DFT results

4H-silicon carbide, rhenium on the carbon site, 4H structure, C(k) site, net charge +1, spin 2S = 2, Re off-center after relaxation, free-carrier scattering omitted, isotropic average by r2SCAN + T-matrix and Boltzmann transport (remark: this method missed its lab check on dopants that give free carriers; the defect's scattering is probably a little low; leaves out scattering by the defect's spin or reorientation) -> threshold defect concentration (lowering the lattice thermal conductivity at 300 K by 10%) 9.5e+17 cm⁻³, threshold defect concentration (lowering the lattice thermal conductivity at 300 K by 50%) 2.1e+19 cm⁻³
pristine (100) face of TiN, ordered monolayer of the phosphonic acid C7H9O3P (R-PO(OH)2 → RPO3H* + ½ H2, R = benzyl), coverage 3.74 molecules nm⁻², 1 per surface cell by rev-vdW-DF2 (remark: this kind of calculation missed its lab check; such tilts were far too large) -> tilt of the tails from the surface normal 51 degrees
amorphous indium gallium zinc oxide with an atomic ratio of In:Ga:Zn = 1:1:4, O atom (bonded to 2 Ga and 1 Zn; 2.82 Å from the defect) at an O vacancy holding two H (charge 0; as two H on metals; the missing O was bonded to 1 In, 1 Ga and 2 Zn; nearest metals Ga at 1.8 Å, Zn at 2.1 Å, In at 2.4 Å, Zn at 2.6 Å and Ga at 3.3 Å) by r2SCAN meta-GGA (remark: not checked against measurements; a learned potential made the glass; with the core hole its sign may differ) -> initial-state O 1s binding-energy shift (relative to its element's mean in the defect-free film) -0.16 eV, initial-state O 1s binding-energy shift (relative to the same atom without the defect) 0.02 eV
ordered Mg₀.₁₂₅Zn₀.₈₇₅Se (space group F4̄3m), iron interstitial, alloy with an ordered atomic arrangement by HSE06 hybrid DFT (remark: a lower state may be missing; a further charge may be stable; this method missed its lab check) -> highest stable charge 2 e, lowest stable charge 0.00 e
reaction Ni(EtCp)2* → Ni(cyclo[C(CHCH3)CHCHCHCH])(EtCp)* + H* on Ni/Si-terminated NiSi(111) precovered with 7.8 Ni per nm², simulation cell of 1.54 nm² in the surface plane by harmonic transition-state theory on rev-vdW-DF2 (remark: this method missed its lab check on clean surfaces' barriers; an adsorbate's ring lies on the surface, and has nearly left its metal; may be too fast, as any rise to the separated fragments isn't counted) -> log10 of the forward rate constant in s⁻¹ (200 °C) 5.4, log10 of the forward rate constant in s⁻¹ (300 °C) 6.8, log10 of the forward rate constant in s⁻¹ (400 °C) 7.8
alpha-quartz silica, lithium interstitial next to carbon on the oxygen site, spin magnetic moments of 1 and 2 μB in charge states +2 and +1, respectively, metastable in charge state +1 by DD-r2SCAN (remark: one charge is never the lowest (negative U); the pair isn't bound at some charges; one vibration describes it poorly; such values missed their lab check) -> Huang Rhys factor (charge +2, from the geometry of charge +1) 57, effective phonon energy (charge +2, along the +2/+1 configuration coordinate) 33 meV, Huang Rhys factor (charge +1, from the geometry of charge +2) 170, effective phonon energy (charge +1, along the +2/+1 configuration coordinate) 20 meV, emission width at 0 K (hole capture at charge +1) 0.50 eV
clean (101) face of TiO₂ in the anatase structure, intact adsorbed EtCOOH, adsorbate coverage of 0.86 per nm² by r2SCAN on r2SCAN+rVV10 geometries -> shift of the vacuum level by the adsorbate (relative to the adsorbate-free surface) -0.69 eV
polar orthorhombic (Pca21) ZrO₂ with Gd on 12.5% of the cation sites and compensating vacancies on 3.12% of the O sites, single-domain (001) epitaxial film at +2% in-plane biaxial strain, single Zr₂₈Gd₄O₆₂ SQS, 1 ∥ long axis, 3 ∥ polarization defined relative to the fluorite phase by r2SCAN+rVV10 (remark: not checked against measurements; a more distorted form of the stress-free polar phase is lower) -> piezoelectric constant e33 -1.82 C/m², piezoelectric constant e31 -1.89 C/m², piezoelectric constant e32 -1.53 C/m², piezoelectric constant e15 -0.26 C/m², piezoelectric constant e24 0.61 C/m²
GaN (gallium nitride), nitrogen vacancy next to scandium on the gallium site, charge +2, spin 1/2, about Cs symmetry, nucleus: Ga with 4 N at 1.92 to 1.98 Å, 6.35 Å from the atom with the most spin, mean of 2 alike by HSE06 hybrid DFT (remark: rough, as it's sensitive to the k-mesh; the isotropic part lacks core polarization) -> isotropic ⁶⁹Ga hyperfine coupling a 19.6 MHz, axial ⁶⁹Ga hyperfine coupling b (A∥ = a + 2b) 1.40 MHz
bare cubic TaN(100), distorted, F atom (bonded to Ta of the surface; one of 2 alike) of reacted CF2 (split into C (on N and Ta) and 2 × F (on Ta)), coverage 0.65 per nm² by PBEsol ΔSCF on r2SCAN+rVV10 geometries (remark: not checked against measurements; the thin slab distorts; the surface is metastable, as it has a lower form; the slab is probably too thin, so it may be 0.4 eV off; other products may be lower) -> core-level F 1s binding-energy shift (relative to F bonded to C in gaseous CF2, after adding the adsorbate-free surface's work function) -7.80 eV
hydroxylated α-Al2O3(1-102), with 4.1 terminal OH and 4.1 bridging OH per nm², after replacing 8.2 OH per nm² by Cl, lateral cell area of 1.22 nm² by r2SCAN+rVV10 (remark: a rebuilt layer, which a real surface needn't reach; the starting surface has a lower form) -> number of broken back bonds in the cell 10
amorphous Ga-Zn oxide (Ga:Zn = 1:2), O atom (bonded to 3 Zn; 2.99 Å from the defect) at interstitial H (charge +1; as a hydroxyl; nearest metals Zn at 2.3 Å, Zn at 2.4 Å, Ga at 2.6 Å, Zn at 2.7 Å and Zn at 3.1 Å) by r2SCAN meta-GGA (remark: such values missed their lab check; a learned potential made the glass; includes a lasting rearrangement of the glass; the sign means little, as η is near 1) -> quadrupole coupling C_Q of ¹⁷O 4.74 MHz, field-gradient asymmetry η 0.96
gallium zinc oxide (amorphous, 5 Ga per 1 Zn), Ga atom (neighbours O at 1.85, 1.85, 1.86 and 1.92 Å; nearest metal Ga at 3.00 Å; 2.15 Å from the defect) at an O vacancy with one H 2.3 Å away (charge 0; as H on metal; the missing O was bonded to 3 Ga; the metals nearest to the vacant site are Ga at 1.8 Å, Ga at 2.0 Å, Ga at 2.2 Å, Ga at 3.1 Å and Zn at 3.4 Å) by LAK on r2SCAN geometries (remark: not checked against measurements; a learned potential made the glass; the isotropic part lacks core polarization; this form is never the stable one in HSE06) -> isotropic ⁶⁹Ga hyperfine coupling 17.7 MHz, principal ⁶⁹Ga hyperfine value (smallest in size) 6.1 MHz, principal ⁶⁹Ga hyperfine value (middle in size) 10.0 MHz, principal ⁶⁹Ga hyperfine value (largest in size) 37.0 MHz
amorphous In-Ga oxide (In:Ga = 1:5), O atom (bonded to 1 In and 2 Ga; 2.17 Å from the defect) at an O vacancy holding two H (charge +2; as one H on metal and a hydroxyl; the missing O was bonded to 1 In and 2 Ga; nearest metals Ga at 1.8 Å, Ga at 1.9 Å, In at 2.5 Å, Ga at 3.2 Å and Ga at 3.6 Å) by r2SCAN meta-GGA (remark: not checked against measurements; a learned potential made the glass; without the cell's charged background, about 0.2 eV higher per unit of positive charge; with the core hole its sign may differ) -> initial-state O 1s binding-energy shift (relative to its element's mean in the defect-free film) 0.43 eV, initial-state O 1s binding-energy shift (relative to the same atom without the defect) 0.82 eV
amorphous indium gallium zinc oxide with an atomic ratio of In:Ga:Zn = 2:3:1, Ga atom (with a share of the trapped electrons; neighbours O at 1.93, 1.97, 2.04 and 2.25 Å; nearest metal Ga at 2.38 Å; 4.48 Å from the defect) at interstitial H (charge -1; as a hydroxyl; nearest metals Ga at 2.1 Å, Ga at 2.3 Å, In at 2.4 Å, Zn at 2.7 Å and Zn at 3.2 Å) by HSE06 ΔSCF on r2SCAN geometries (remark: not checked against measurements; a learned potential made the glass; the structure isn't a minimum in HSE06; metals trap two of the electrons, and in HSE06 such forms are almost never as stable as charge +1; without the cell's charged background, about 0.2 eV higher per unit of positive charge) -> core-level Ga 2p binding-energy shift (relative to its element's mean in the defect-free film) -0.61 eV
gaseous Mo(C2Me2)(CO)5, name: (2-butyne)pentacarbonylmolybdenum by PBE0-D3(BJ)//ωB97X-D3(BJ) (remark: not checked against measurements) -> vertical ionization energy 7.56 eV, adiabatic ionization energy 7.22 eV, adiabatic electron affinity (the anion is in loosely held pieces) 1.01 eV, anion vertical detachment energy (the anion is in loosely held pieces) 1.88 eV
bilayer of a-Al₂O₃ on top of a-In₃GaZn₂O₈, In atom (bonded to 4 O at 2.06 to 2.35 Å and 1 C at 2.17 Å; bonded to the added C; 0.8 Å into the amorphous In3GaZn2O8 from the interface) at C on O's site with added H (charge +5; 0.7 Å into the amorphous In3GaZn2O8 from the interface) in a stack by HSE06 hybrid DFT (remark: one small model of the interface; includes a wider rearrangement of the stack; an unsure alignment; atoms move off their sites) -> intrinsic-atomic-orbital (IAO) charge of In (ground state) 1.15 e
polar orthorhombic (Pca21) Hf0.5Zr0.5O2 with Mg on 6.25% of the cation sites and compensating vacancies on 3.12% of the O sites, clamped to the polar phase's (111) plane at -2% biaxial strain, in its own lowest orientation, one quasi-random Hf15Zr15Mg2O62 cell by r2SCAN+rVV10 -> effective coordination number of O 3.4, mean bond length of O 2.117 Å
MoS₂ (molybdenum disulphide), molybdenum recoil atom, 2H, PKA with 6 S neighbours, 150 atoms, T = 0 K, r2SCAN+rVV10 lattice, ≈3° from the reverse of one bond vector, 42° from the closest bond vector, θ_c = 47°, passing 1.3 Å from the S atom 3.8 Å ahead by r2SCAN molecular dynamics -> greatest kinetic energy of any other atom (after a recoil of 6.91 eV) 1.0 eV, greatest kinetic energy of any other atom (after a recoil of 11.9 eV) 2.4 eV, greatest kinetic energy of any other atom (after a recoil of 14.3 eV) 2.6 eV, greatest kinetic energy of any other atom (after a recoil of 17.2 eV) 3.3 eV, greatest kinetic energy of any other atom (after a recoil of 20.6 eV) 3.2 eV, greatest kinetic energy of any other atom (after a recoil of 24.8 eV) 3.9 eV
Al7 B1 N8 (space group Cm), silicon on the nitrogen site, ordered alloy structure, 2a position with a local environment of 1 B and 3 Al, site–neighbour distances averaging 1.83 Å by r2SCAN meta-GGA -> Bader charge of the Si atom (defect charge +5) 1.62 e, Bader charge of the Si atom (defect charge +4) 0.87 e, Bader charge of the Si atom (defect charge +3) 0.19 e, Bader charge of the Si atom (defect charge 0) -1.12 e, Bader charge of the Si atom (defect charge -1) -1.67 e
ruthenium(0001) carrying a quarter monolayer of oxygen in hcp hollows, (2×2), gain peak (mostly the C-C stretch of CH bonded to two C and Pt; the 3rd highest in wavenumber of 3 such) in the infrared difference spectrum (after less before, reacting groups only, field normal to the surface, 20 cm-1 line width) of the step Pt(MeCp)Me3 → Pt(MeCp)Me2* + Me*, lateral cell size 1.0 nm² by r2SCAN+rVV10 (remark: such values missed their lab check in r2SCAN+rVV10; the product may have lower forms) -> harmonic wavenumber 1255 cm-1
the reaction SiCl2* → SiCl* + Cl* on Co/Si-terminated CoSi(100) precovered with 10.2 O per nm², 1.17 nm² cell by rev-vdW-DF2 (remark: this method missed its lab check on clean surfaces' barriers; the saddle has no imaginary mode on a rigid slab; the surface itself rearranges; counts from the reactant's rearranged layer; may include a further rebuilding of the surface) -> energy of the transition state less that on the clean surface, both relative to the gas -0.12 eV
gaseous PdCl2(cod), name: dichloro(1,5-cyclooctadiene)palladium by ωB97X-D3(BJ) -> Hirshfeld charge on the Pd atom 0.70 e, Hirshfeld charge on each Cl atom -0.41 e, Hirshfeld charge on the 1,5-cyclooctadiene ligand 0.10 e
HF₂⁻ cleavage of Si-O in Si(CH₂OH)(OH)₂-OSiH₃(aq), a cluster model of a low-κ film or a silane monolayer, 3 additional explicit water molecules, 1 M etchant, associative mechanism by ωB97M-V/SMD//B3LYP-D4 (remark: this method missed its lab check; the change with temperature is unreliable) -> Gibbs energy barrier at 80 °C (largest rise from the reactants or any minimum reached first) 52.0 kJ/mol, log10 of the Eyring rate per bond in s⁻¹ (80 °C, 1 mol/L of etchant) 5.2